When Na2W2O7 (Fd-3m, no. 227) is calculated with DFT-r2SCAN, the formation enthalpy is -2.02 eV/atom. Measurements on Na2W2O7 (Cmce) find a formation enthalpy of -574.8 kcal/mol (298 K).
We ran DFT-r2SCAN on Y2C2Te (C2/m) and found that its formation enthalpy is -0.93 eV/atom.
When LaCl3 (Pm-3m, no. 221) is calculated with DFT-PBE, the formation enthalpy is -1.97 eV/atom. When LaCl3 (P63/m) is measured, the formation enthalpy is -253.1 kcal/mol (298 K).
When Er3Ir11B4 (P6/mmm) is calculated with DFT-PBE, the formation enthalpy is -0.56 eV/atom.
We ran DFT-r2SCAN on FeNbO4 (I4_1md, no. 109) and found that its formation enthalpy is -2.36 eV/atom.
When PaNTe (Pmmn, no. 59) is calculated with r2SCAN+rVV10, the formation enthalpy is -1.45 eV/atom.
When ZrPtBe (P6_3/mmc, no. 194) (NSP calculation) is calculated with DFT-r2SCAN, the formation enthalpy is -0.81 eV/atom.
We ran DFT-r2SCAN on LaIrH6 (Pa-3, no. 205) and found that its formation enthalpy is -0.61 eV/atom.
When Al3B2P3O12(PO4)2 (I-4) is calculated with DFT-r2SCAN, the formation enthalpy is -2.68 eV/atom.
We ran DFT-r2SCAN on Li14Si3O13 (P-1, no. 2) and found that its formation enthalpy is -2.46 eV/atom.
We ran DFT-r2SCAN on SrFeO2Cl (Pnna, no. 52) and found that its formation enthalpy is -2.34 eV/atom.
When RbLuMg3Se5 (P6_3mc, no. 186) is calculated with r2SCAN+rVV10, the formation enthalpy is -1.64 eV/atom.